Simulation summary

compound & symmetry & system & functional & calculated smallest direct gap [eV] & lab value \\
\hline
Na₂ThSb₂ & P-3m1, #164 & - & PBEsol+D4+SOC & 1.023 & - \\
RbLaIn₂Br₆ & R3, #146 & - & evGW@r2SCAN & 6.002 & - \\
Ba₂CuO₂F & R-3m, #166 & (0001) biaxial strain, ε = +2% & AM05 & 2.211 & - \\
Li₂GaRhO₄ & P2/m, #10 & keeping the Li₂InRhO₄ lattice & N12 & 1.403 & - \\
B₇N₅P₂ & I-4m2, #119 & 10 GPa & DFT-HSE06 & 1.975 & - \\
K₂Li₃I₅ & C2/m, #12 & +1.8% shear, axes [001] and [010] & DD-RSH-CAM+SOC & 5.818 & - \\
Al4NP2As & Pmm2 & -1% uniaxial strain along [001] & DFT-HSE06 & 1.629 & - \\
chalcopyrite AgInSe2 & I-42d & -4.5% uniaxial strain along [110] & r2SCAN+D4 & 0.446 & unstrained AgInSe2 (chalcopyrite, I-42d): band gap = 1.24 eV (direct) \\